| crystal | space group | system | theory | result |
|---|---|---|---|---|
| In₂GaAlSe₆ | - | nanosheet, biaxially strained in plane by +3% | HSE06 | theoretical band-gap energy 1.94 eV |
| Mg₂Zn₂SeTe₃ | Fmm2 | uniaxial strain ∥ [100]: -1% | MACE-MPA-0 (machine-learned potential) | volume 30.2 Å3/atom |
| BiSb3Se2Te4 | Imm2 | at 1 GPa | r2SCAN | longest Se bond length in the first coordination shell 3.168 Å; ΔV/V -2.522 % |
| Ta₂ZnSn | Pmmm | (001) plane strained biaxially by +1.6% | LDA | DOS within ~0.2 eV of E_F 0.557 states/eV per atom |